DFT results

Task: estimate the HSE06-D3(BJ)//r2SCAN+rVV10 result for the reaction O-H* + HfCl4 → O-HfCl3* + HCl at a full inhibitor layer of ethanethiol (bound by EtSH + OH* → C2H5S* + H2O; 3.3 per nm²), less one molecule per cell, on amorphous HfO₂ film surface with an areal OH density of 6.7/nm² (1.19 nm² supercell) (remark: not checked against measurements; one patch of a glass that a learned potential made).
Answer: transition-state energy (relative to the separated reactants) -0.73 eV, activation barrier (from the adsorbed state) 1.64 eV, shift of the transition-state energy by the inhibitor (inhibited less uninhibited surface, each at its best site) 1.04 eV and reaction energy (from the separated reactants to the separated products) -0.70 eV

Q: What does rev-vdW-DF2//r2SCAN+rVV10 give for the reaction [C2H3O2]* + Mo(NtBu)2(NMe2)2 → NMe2* + [C2H3O2]Mo(NtBu)2(NMe2)* (Mo(NtBu)2(NMe2)2 = bis(tert-butylimido)bis(dimethylamido)molybdenum) at a full inhibitor layer of acetic acid (bound by AcOH → C2H3O2* + ½ H2; 7.4 per nm²), less one molecule per cell, on clean (110) facet of W (1.48 nm² supercell) (remark: not checked against measurements; from a constrained structure, not a true saddle)?
A: The transition-state energy (relative to the separated reactants) is 4.76 eV and the activation barrier (from the adsorbed state) is 5.26 eV.

Task: estimate the rev-vdW-DF2 on r2SCAN+rVV10 geometries result for the reaction Si-N + H2 → Si-H + H-N of one molecule with one Si-N bond in amorphous-phase Si₃N₄ (breaking one 1.79 Å bond, chosen for its low saddle-point energy, between an attacked Si with 4 N ligands and a leaving N linking 3 Si at 108° and 123° to the bond) (remark: barely checked against measurements; a learned potential made the glass; other bonds change too; probably about 0.2 eV too low, to judge by coupled cluster on molecules).
Answer: transition-state energy (relative to the free gas and the empty glass) 1.58 eV and activation barrier (from the molecule's lowest state beside the bond) 0.69 eV

Task: estimate the rev-vdW-DF2//r2SCAN+rVV10 result for the reaction O-[C5H13O2Si]* + Hf(NMe2)4 → O-Hf(NMe2)3* + [C5H13O2Si]NMe2 (Hf(NMe2)4 = tetrakis(dimethylamido)hafnium) at a full inhibitor layer of trimethoxy(propyl)silane (bound by Si(nPr)(OMe)3 + H* → SiC5H13O2* + CH4O; 1.8 per nm²) on TiN(111) with a full monolayer of O at the next-layer N lattice sites and 1/3 ML H bonded to O (1.62 nm² supercell) (remark: not checked against measurements; from a constrained structure, not a true saddle; other bonds change too).
Answer: transition-state energy (relative to the separated reactants) 3.82 eV and activation barrier (from the adsorbed state) 4.62 eV

Task: estimate the rev-vdW-DF2//r2SCAN+rVV10 result for the reaction O-H* + InCp → O-In* + CpH (InCp = (cyclopentadienyl)indium) on amorphous Al₂O₃ film surface with an areal OH density of 7.2/nm² (1.11 nm² supercell) (remark: r2SCAN+rVV10 missed its lab check on barriers; one patch of a glass that a learned potential made; the slab has a lower form).
Answer: transition-state energy (relative to the separated reactants) -0.04 eV

Q: What does optB88-vdW//r2SCAN+rVV10 give for the reaction O-H* + HfCpCl3 → O-Hf(C5H5)Cl2* + HCl (HfCpCl3 = trichloro(cyclopentadienyl)hafnium) at a full inhibitor layer of bis(dimethylamino)dimethylsilane (bound by SiMe2(NMe2)2 + H* → SiC4H12N* + C2H7N; 2.1 per nm²), less one molecule per cell, on amorphous SiO₂ film surface with an areal OH density of 4.1/nm² (1.45 nm² supercell) (remark: not checked against measurements; one patch of a glass that a learned potential made; the reference layer relaxed to a lower form; the slab has a lower form)?
A: The transition-state energy (relative to the separated reactants) is -0.28 eV, the activation barrier (from the adsorbed state) is 0.66 eV, the shift of the transition-state energy by the inhibitor (inhibited less uninhibited surface, each at its best site) is 0.26 eV, the reaction energy (from the separated reactants to the adsorbed products) is -0.70 eV and the reaction energy (from the separated reactants to the separated products) is -0.33 eV.

Task: estimate the rev-vdW-DF2//r2SCAN+rVV10 result for the reaction Ru(EtCp)2 → C14H17Ru* + H* (by C-H scission; Ru(EtCp)2 = bis(ethylcyclopentadienyl)ruthenium) at a full inhibitor layer of pentanenitrile (bound by BuCN → C5H8N* + ½ H2; 2.5 per nm²) on bare Ru(0001) (1.57 nm² cell) (remark: not checked against measurements; an unconfirmed saddle).
Answer: transition-state energy (relative to the separated reactants) 0.32 eV, activation barrier (from the adsorbed state) 1.09 eV and shift of the transition-state energy by the inhibitor (inhibited less uninhibited surface, each at its best site) 2.15 eV

Q: What does rev-vdW-DF2 on r2SCAN+rVV10 geometries give for the reaction Si-H + NH3 → Si-NH2 + H2 of one molecule with one Si-H bond in a-SiN:H with 20 at.% H (Si₄₄N₆₂H₂₆ model) (minimum encountered when sampling such bonds) (remark: barely checked against measurements; the glass is a bond-switching model; probably about 0.2 eV too low, to judge by coupled cluster on molecules)?
A: The transition-state energy (relative to the free gas and the empty glass) is 0.78 eV.

Q: What does r2SCAN+rVV10 give for the reaction HfCp(NMe2)3 → C11H22HfN3* + H* (by C-H scission; HfCp(NMe2)3 = (cyclopentadienyl)tris(dimethylamido)hafnium) at a full inhibitor layer of CF3COOH (bound by CF3COOH → C2O2F3* + ½ H2; 6.1 per nm²) on bare Cu(111) (1.48 nm² cell) (remark: not checked against measurements; a higher saddle may lie on the way; a surface atom is drawn up, over an unknown barrier; an unconfirmed saddle; the inhibitors move aside, over an unknown barrier)?
A: The transition-state energy (relative to the separated reactants) is 1.92 eV and the shift of the transition-state energy by the inhibitor (inhibited less uninhibited surface, each at its best site) is 2.56 eV.

Q: What does r2SCAN+rVV10 give for the reaction O-H* + MoCl5 → O-MoCl4* + HCl on amorphous Si₂N₂O (1.7 NH₂/nm², 3.4 OH/nm², 3.4 NH/nm²) (1.18 nm² supercell) (remark: this method missed its lab check on barriers; its edge-sharing tetrahedra may be unusually reactive; one patch of a glass that a learned potential made; the products lie above the transition state; the saddle may be that of another motion; the slab has a lower form)?
A: The transition-state energy (relative to the separated reactants) is -0.86 eV and the largest barrier from a minimum on the path itself is 1.20 eV.

Task: estimate the r2SCAN+rVV10 result for the reaction Si-C + H2O → Si-OH + H-C of one molecule with one Si-C bond in amorphous organosilicate dielectric (SiCOH) with a CH₂ bridge fraction of 0.25 (model composition Si₃₂C₁₆O₄₈H₃₂) (one bond chosen for product stability, 1.87 Å long, coordination 2 O + 2 C at the attacked Si and 2 H + 2 Si at the leaving C, angles to the bond at that C 107°, 111°, 116°) (remark: barely checked against measurements; the glass is a bond-switching model; probably about 0.2 eV too low, to judge by coupled cluster on molecules).
Answer: transition-state energy (relative to the free gas and the empty glass) 1.70 eV and activation barrier (from the molecule's lowest state beside the bond) 2.22 eV

Task: estimate the r2SCAN+rVV10 result for the reaction GaCl3 → GaCl2* + Cl* at a full inhibitor layer of butanethiol (bound by BuSH → C4H9S* + ½ H2; 5.9 per nm²), less one molecule per cell, on clean (110) facet of Mo (1.54 nm² supercell) (remark: not checked against measurements; the inhibitors move aside, over an unknown barrier; the top may be a constrained point on the way into the layer).
Answer: transition-state energy (relative to the separated reactants) -0.48 eV

Q: What does r2SCAN+rVV10 give for the reaction Si-CH3 + H2O → Si-OH + CH4 of one molecule with one Si-CH3 bond in hydrogenated amorphous silicon carbonitride (a-SiCN:H, 39 at.% H, Si₃₆N₂₂C₂₈H₅₄ cell) (one bond chosen for a low TS, 1.86 Å long, coordination 3 N + 1 C at the attacked Si and 3 H + 1 Si at the leaving C, angles to the bond at that C 109°, 112°, 113°) (remark: barely checked against measurements; the glass is a bond-switching model; probably about 0.2 eV too low, to judge by coupled cluster on molecules)?
A: The transition-state energy (relative to the free gas and the empty glass) is 1.45 eV and the activation barrier (from the molecule's lowest state beside the bond) is 1.83 eV.

Q: What does ωB97M-V//r2SCAN+rVV10 give for the reaction O-H* + HfCl4 → O-HfCl3* + HCl at a full inhibitor layer of acetic acid (bound by AcOH + OH* → C2H3O2* + H2O; 3.4 per nm²) on a-WO₃ with 4.1 OH/nm² (W native oxide model) (1.46 nm² supercell) (remark: not checked against measurements; from a constrained structure, not a true saddle; one patch of a glass that a learned potential made)?
A: The transition-state energy (relative to the separated reactants) is 0.21 eV, the activation barrier (from the adsorbed state) is 1.77 eV and the shift of the transition-state energy by the inhibitor (inhibited less uninhibited surface, each at its best site) is 0.92 eV.

Q: What does r2SCAN+rVV10 give for the reaction O-H* + MoCl5 → O-MoCl4* + HCl on amorphous Ta₂O₅ film surface with an areal OH density of 4.7/nm² (1.27 nm² supercell) (remark: this method missed its lab check on barriers; a higher saddle may lie on the way; one patch of a glass that a learned potential made; other bonds change too; the slab has a lower form)?
A: The transition-state energy (relative to the separated reactants) is -2.14 eV.